Computed values

Q: What does r2SCAN give for lithium magnesium scandium oxide (LiMg6ScO8) (Fm-3m)?
A: The bulk elastic modulus is 154 GPa.

Q: What does r2SCAN, against HSE06's band edges give for the F interstitial (F(i)) in indium aluminum phosphide (In3AlP4) (P-43m)?
A: The donor level below the CBM is 1.64 eV, the acceptor level above the VBM is 0.36 eV and the trap depth of the deepest defect level, relative to the nearest band edge is 0.36 eV.

Q: What does r2SCAN give for ScZrP2 (R-3m)?
A: The modulus of elasticity in shear is 77 GPa and the Young's modulus is 192 GPa.

Task: estimate the r2SCAN+rVV10 result for intermetallic Sc5Pb3(11-22) (P6_3/mcm).
Answer: vacuum work function 3.82 eV

Q: What does r2SCAN give for a (101) slab of lanthanum molybdenum nitride (La2MoN3) (Immm)?
A: The vacuum work function is 2.07 eV.

Task: estimate the r2SCAN result for the P interstitial (P(i)) in magnesium zirconium nitride (MgZr4N5) (I4/m) (remark: with one N atom pushed out of its site).
Answer: single-atom phosphorus binding energy in the host -5.61 eV and effective volume of one added phosphorus atom 22.0 Å3

Q: What does r2SCAN give for intermetallic ZrRh(211) (Pm-3m)?
A: The E_surf is 1.64 J/m^2.

Task: estimate the r2SCAN+rVV10 result for Mg3TeSe2(010) (Cmc2_1).
Answer: E_surf 0.53 J/m^2